Calculated properties

1. reaction of H3O⁺(aq) with the InN model cluster In(OH)2(H2O)-NH2 that hydrolyzes the In–N bond, extra explicit H2O: 3, etchant: 1 mol/L, reaction type: hydrolysis: ωB97M-V/SMD//B3LYP-D4 (remark: this method missed its lab check; includes the metal's uptake of water; the metal may hold too few waters) electronic energy of the reactant complex relative to the isolated reactants -126.5 kJ mol⁻¹
2. wurtzite gallium nitride, H–Sc complex (H_i–Sc_Ga), charge +1, atom: Ga with 4 N at 1.91 to 2.05 Å, 2.1 Å from the defect: r2SCAN meta-GGA QTAIM atomic charge of Ga in the ground state 1.60 e, shift in the QTAIM atomic charge of Ga from its value in the defect-free crystal -0.01 e
3. M-phase (P21/c) Hf0.5Zr0.5O2 (-111) film with 6 layers of metal ions and vacuum on both sides, alternate hafnium and zirconium planes, bare faces, 2 samarium in place of hafnium and 1 oxygen vacancy per 44 Å² cell, dopants in the first cation layer from the surface: r2SCAN+rVV10 (remark: this method missed its lab check) segregation energy relative to the film midplane, with E_seg < 0 meaning segregation is favourable -1.265 eV per Sm
4. amorphous mixed oxide of indium, gallium and zinc in the atomic proportions 3:1:2, Zn atom (neighbours O at 1.91, 1.91 and 2.01 Å; H at 1.70 Å; nearest metal In at 2.97 Å; 1.7 Å from the defect) at interstitial H (charge -1; as H on metal; nearest metals Zn at 1.7 Å, In at 1.9 Å, In at 2.2 Å, In at 2.8 Å and In at 3.2 Å): HSE06 on r2SCAN geometries (remark: such values missed their lab check; a learned potential made the glass; usually not the lowest form at this charge) ⁶⁷Zn NQCC (C_Q) 24.6 MHz, asymmetry ηQ of the quadrupole coupling tensor 0.68
5. Ru2Al3 (No. 139), K replacing Ru, chemical-potential range limited by precipitation of the pure elements or by vacancies forming spontaneously, without other compounds as competing phases: PBEsol on r2SCAN geometries (remark: not checked against measurements; may not be converged with the cell's size) defect formation energy of dissolved K, Ru-rich chemical potentials, bulk K reference 6.37 eV, defect formation energy of dissolved K, Al-rich chemical potentials, bulk K reference 4.70 eV
6. breakdown of W(CH3)2(CH) already adsorbed on tungsten (110) into W(CH3)(CH)* and CH3*: rev-vdW-DF2 (remark: this method puts whole depositions too far uphill) reaction energy relative to isolated adsorbed species, without coadsorbate interactions -0.35 eV
7. otherwise H-terminated Si(110), those unreacted Si-H bonds that were held in place (7 per cell) around the step Cl* + H* → HCl(g) (at two bonded surface atoms (Si-Cl and Ge-H)), computational cell 1.3 nm² in area: finite-field PBEsol (remark: not checked against measurements; the product may have lower forms; each bond is taken as a local mode) summed IR stretch intensity (after the step, E ⊥ surface) 48 km/mol
8. gaseous W(vtms)(CO)4, name: tetracarbonyl(vinyltrimethylsilane)tungsten: binary-encounter-Bethe (BEB) theory on Hartree-Fock orbitals with an ωB97M-V threshold (remark: not checked against measurements) electron-impact TICS at 8 eV 0.166 Å², electron-impact TICS at 10 eV 1.27 Å², electron-impact TICS at 12 eV 2.46 Å², electron-impact TICS at 15 eV 4.69 Å², electron-impact TICS at 20 eV 10.4 Å², electron-impact TICS at 30 eV 20.3 Å²
9. gaseous BHF2, name: difluoroborane: binary-encounter-Bethe (BEB) theory on G0W0 levels//ωB97X-D3(BJ) (remark: not checked against measurements) electron ionization (EI) cross-section peak energy 110 eV
10. amorphous mixed oxide of indium, gallium and zinc in the atomic proportions 5:1:6, Zn atom (neighbours O at 1.97, 1.98 and 1.98 Å; H at 1.59 Å; nearest metal Zn at 2.84 Å; 1.59 Å from the defect) at an O vacancy with one H 2.5 Å away (charge -1; as H on metal; the missing O was bonded to 2 In and 2 Zn; the metals nearest to the vacant site are In at 1.6 Å, In at 1.9 Å, In at 2.5 Å, Zn at 2.5 Å and Zn at 2.8 Å): HSE06 ΔSCF on r2SCAN geometries (remark: not checked against measurements; a learned potential made the glass; it may ionize in a larger cell; metals trap two of the electrons, and in HSE06 such forms are almost never as stable as charge +1; includes a lasting rearrangement of the glass; without the cell's charged background, about 0.2 eV higher per unit of positive charge) Zn 2p BE shift vs. mean Zn BE of the defect-free film -0.10 eV
11. additional aluminum atom in the amorphous W36Si14N50 matrix, atom relaxed after insertion at the largest voids, unweighted mean over sites: RPBE on r2SCAN geometries (remark: the same calculation in r2SCAN missed its lab check; a learned potential made the glass; the glass settled further at some sites; an estimate, as the glass settled further at some sites; single hops understate the barrier to diffusion) saddle-point solution energy of the lowest-barrier hop vs. bulk Al 0.62 eV
12. reaction RhCp(CO)2* → RhCp(CO)* + CO* on Rh(211): rev-vdW-DF2 (remark: this method missed its lab check; the path may not begin at the reactant's pose; it probably has a faster way to split) ETS − E(gas-phase reactant) -4.62 eV
13. alpha-quartz germanium dioxide (No. 152), vacancy–Hf complex (v_Ge–Hf_Ge), lowest-energy structure taken separately for each charge: HSE06 hybrid DFT (remark: not checked against measurements) minimum principal component of the elastic dipole tensor for q = 0 (positive = expansive) -14.1 eV, P2 (q = 0), elastic dipole tensor eigenvalue with P1 ≤ P2 ≤ P3 (positive for expansion) -1.8 eV, largest principal value of the elastic dipole tensor in charge state 0 (positive for lattice expansion) 6.2 eV
14. vapor-phase conversion of PtH3F3 and BH3 into PtH4F2 and BH2F by exchange of ligands: CCSD(T)//ωB97X-D3(BJ) (remark: not checked against measurements; a species has a lower, rearranged form; strong spin-orbit coupling is left out; a species is a high-lying triplet, not what would really form) enthalpy of reaction at 298 K -262.3 kJ mol⁻¹
15. Hf-site Ga near the a-HfO2/a-InGa3Zn2O8 interface, interface 2, depth 2.6 Å into a-HfO2, 6 oxygen neighbors: HSE06 hybrid DFT (remark: one site in one model) net spin magnetic moment in charge state -1 0.00 Bohr magnetons, d_min of the Ga atom (bond to O, q = -1) 1.884 Å, intrinsic atomic orbital (IAO) partial charge of Ga in charge state -1 1.07 e
16. cleavage of the Zr-N bond by aqueous F⁻ in the ZrF3-NH2 cluster model of an oxidized Zr nitride surface, 3 additional explicit water molecules, 1 M etchant, pathway in which the metal first binds the incoming group: r2SCAN-D4/SMD//B3LYP-D4 (remark: this method missed its lab check; the change with temperature is unreliable; the metal has fewer neighbors than in many solids, so may react far more easily than its film; the metal may hold too few waters; ωB97M-V's barriers on metals are below measured ones) log₁₀(k_TST/s⁻¹) per bond (80 °C, [etchant] = 1 M) 6.1
17. C (Fd-3m), Mg on C's site next to N on C's site, charge 0, spin 1/2, about Cs symmetry, nucleus: N with 3 C at 1.48 Å and 1 Mg at 1.80 Å, part of the defect, 3.04 Å from the atom with the most spin: r2SCAN on HSE06 geometries ¹⁴N NQCC -7.22 MHz, spin density integrated over the atom's Voronoi cell 0.000 electrons
18. rhombohedral lanthanum aluminate (No. 167), vacancy–F complex (v_La–F_O), lowest-energy structure taken separately for each charge: HSE06 hybrid DFT (remark: rough, as the host's stress is far from linear; the supercell may bias an open shell's anisotropy; not checked against measurements) defect level E(-1/-2) − Ev, hydrostatic strain with ΔV/V₀ = -1.5% 0.629 eV, defect level E(-1/-2) − Ev, hydrostatic strain with ΔV/V₀ = +1.5% 0.635 eV, (-1/-2) charge transition level above the VBM at +2% biaxial strain in the (001) plane 0.605 eV, ε(-1/-2) − E_VBM for the lowest-energy orientation under [100] uniaxial stress at -1% strain 0.556 eV
19. isolated V adatom on clean Ta-terminated θ-TaN(0001): transition-state theory on rev-vdW-DF2 (remark: the same calculation in r2SCAN+rVV10 missed its lab check on barriers) single-path hopping rate in the most favorable direction at 25 °C 1.6e+10 s⁻¹, single-path hopping rate in the most favorable direction at 100 °C 4.1e+10 s⁻¹
20. amorphous mixed oxide of indium, gallium and zinc in the atomic proportions 2:3:1, In atom (bonded to 6 O; 3.24 Å from the defect) at interstitial H (charge -1; as H on metal; nearest metals Ga at 1.5 Å, Ga at 2.5 Å, Ga at 2.7 Å, In at 2.9 Å and In at 3.2 Å): r2SCAN meta-GGA (remark: not checked against measurements; a learned potential made the glass; usually not the lowest form at this charge; without the cell's charged background, about 0.2 eV higher per unit of positive charge; with the core hole its sign may differ) initial-state ΔBE(In 1s) vs. the In mean in the defect-free film -0.09 eV, In 1s binding energy shift without final-state effects, relative to the same atom in the absence of the defect 0.06 eV
21. gallium zinc oxide (amorphous, 1 Ga per 1 Zn), O atom (bonded to 1 Ga and 3 Zn; 3.05 Å from the defect) at an O vacancy (charge 0; the missing O was bonded to 3 Ga; nearest metals Ga at 1.6 Å, Ga at 1.7 Å, Ga at 2.4 Å, Zn at 3.0 Å and Zn at 3.4 Å): r2SCAN meta-GGA (remark: not checked against measurements; a learned potential made the glass; with the core hole its sign may differ) initial-state ΔBE(O 1s) vs. the O mean in the defect-free film 0.26 eV, O 1s binding energy shift without final-state effects, relative to the same atom in the absence of the defect -0.20 eV
22. Ni2Al3 (No. 164), oxygen atoms inserted at random interstitial positions, 12.0 per 100 lattice sites, begun near sites of Ni, with those atoms pushed between the sites instead: LDA on PBEsol geometries (remark: not fully relaxed) energy shift per interstitial if initialised instead on the learned-potential site 0.79 eV, change in energy per interstitial if begun instead on the site that a DFT search chose 0.57 eV
23. shorted PbZr0.5Ti0.5O3-based FeCAP (P4mm phase, (001) orientation) with Ag(001) electrodes, 16 cation planes thick, ending in (Zr,Ti)O2 below and PbO above, ordered alloy, fcc Ag strained to fit the film, single domain, polarized toward the top interface: RPBE on r2SCAN+rVV10 geometries (remark: the same calculation in HSE06 missed its lab check; sensitive to the k-mesh) electron Schottky barrier height with polarization pointing away from the interface 1.79 eV, Φn (P pointing toward the interface) 1.08 eV, hole barrier height for polarization directed away from the interface 0.71 eV, p-type SBH (polarization into the interface) 1.42 eV
24. N vacancy with added O near the interface of Si3N4 on the polar faces of GaN, interface 1 (Si3N4 on Ga-polar GaN(0001)), 1.4 Å into the GaN: HISS (remark: one site in one model; not checked against measurements) defect passivation energy with a reservoir of O2 molecules and a mid-gap Fermi level in GaN (negative for an exothermic reaction) -5.55 eV, passivation reaction energy (negative if exothermic) from H2O, releasing H2 (Fermi level at mid-gap of GaN) -2.79 eV
25. substrate-free ZrO2 film with a thickness of 6 cation layers, cut parallel to the (100) plane of the polar Pca21 crystal, polar along c, 1 × (2 N in place of 3 O) on each face of the 26 Å² cell: r2SCAN+rVV10 (remark: not checked against measurements) cation layer 1–2 spacing (surface layer = 1, avg. of both sides) 2.486 Å, cation layer 2–3 spacing (surface layer = 1, avg. of both sides) 2.606 Å, cation layer 3–4 spacing (surface layer = 1, avg. of both sides) 2.642 Å
26. amorphous mixed oxide of indium, gallium and zinc in the atomic proportions 1:4:1, Ga atom (bonded to 5 O at 1.87 to 2.03 Å), quenched structure 8, no defects: HSE06 on r2SCAN geometries (remark: such values missed their lab check; a learned potential made the glass) gallium-71 quadrupolar coupling C_Q -13.9 MHz
27. pristine (0001) facet of β-phase Si3N4, C atom (in C4H9Si; bonded to 2 H and Si, and to Si of the surface; one of 3 alike) of reacted SiMe4 (split into C4H9Si (on Si) and 3 × H (on N)), surface coverage 0.67 nm⁻²: r2SCAN+rVV10 (remark: the surface is metastable, as it has a lower form; other products may be lower) shortest C–H bond 1.09 Å, longest C-H bond distance 1.10 Å, r(C-Si) 1.92 Å, interatomic distance of the C-Si bond (adsorbate to substrate) 1.86 Å, z − z(top heavy atom of the adsorbate-free surface) 1.4 Å
28. gallium zinc oxide (amorphous, 5 Ga per 1 Zn), O atom (neighbours Ga at 1.86 Å (which has 4 O), Ga at 1.86 Å (4 O), Ga at 1.90 Å (4 O)), quenched sample no. 7, free of defects, convolved with a 1 eV broadening function, energies calibrated on the observed peak of ZnO: LAK with a full core hole on r2SCAN geometries (remark: not checked against measurements; a learned potential made the glass) X-ray absorption cross section at the single peak of the oxygen K edge 1.23 Mb
29. shorted metal-ferroelectric-metal structure of Pca2_1 HfO2(001) with Ru(0001) as top and bottom electrodes, t = 8 cation layers, hcp Ru strained to film, monodomain, abrupt interfaces, P = 0 for cubic fluorite: PBEsol on r2SCAN+rVV10 geometries (remark: the same calculation in r2SCAN+rVV10 missed its lab check; the electrode is strained by up to 6.4%; includes any change in the interface's bonding) switching-induced shift of the electron injection barrier (P away from minus toward the electrode) -0.46 eV
30. indium gallium oxide (amorphous, 1 In per 2 Ga), O atom (bonded to 1 In and 2 Ga at 1.84 to 2.32 Å), quenched structure 3, no defects: r2SCAN meta-GGA (remark: such values missed their lab check; a learned potential made the glass) ¹⁷O quadrupole coupling constant (C_Q) 4.97 MHz, asymmetry ηQ of the quadrupole coupling tensor 0.76
31. splitting of surface-bound NiCl2 into surface-bound NiCl and Cl on the Ni/Si-terminated (111) face of NiSi already carrying 5.2 CH3 adsorbates per square nanometer, slab area 1.16 × 10⁻¹⁴ cm² per cell: r2SCAN+rVV10//rev-vdW-DF2 (remark: the same calculation in rev-vdW-DF2 missed its lab check on clean surfaces' barriers; the barrier may be too high, as the path starts above the reactants' lowest state; the layer rearranges into a higher form than its reference, and a lower one may exist) reverse reaction barrier with respect to separately adsorbed products 0.94 eV, ETS − E(gas-phase reactant) -2.23 eV, transition-state energy relative to that on the clean surface, both referenced to the gas phase 1.57 eV
32. clean Cu(100), C atom (bonded to O and Mo; one of 4 alike) of intact adsorbed Mo(CO)6, surface coverage 0.99 nm⁻²: RPBE ΔSCF on r2SCAN+rVV10 geometries (remark: its lab check passed, but had no case like this; at best metastable, as a reacted form is lower) C 1s BE (vs. EF, one-point calibration to experiment) 285.98 eV